DFT results

reaction Zr(CH3)Cp2* → Zr(CH3)(Cp)* + (Cp)* on Si-terminated ZrSi2(021) (axes c < a < b) / rev-vdW-DF2 (remark: DFT didn't follow the whole path; further bonds break past the saddle) / r(Zr···C) of the scissile bond in the transition structure 3.46 angstrom / magnitude of the imaginary vibrational wavenumber at the saddle point, slab kept rigid 48 cm⁻¹ / net Bader charge of the adsorbate at the transition state -0.40 e / ZPE correction to Ea,fwd -0.09 eV